Ta diffusion along the coincidence interface of Rh(111) with O-terminated α-quartz SiO2(0001), matched at 13:4 surface cells, rotated by 13.9°, SiO2 strained by -1.5% and -1.5% by r2SCAN (remark: this method missed its lab check; an idealized interface; metastable, as the host can rebuild around the defect) → migration activation energy E_m of interstitial(cy) Ta parallel to [-101] 2.07 eV, migration activation energy E_m of interstitial(cy) Ta parallel to [1-21] 2.07 eV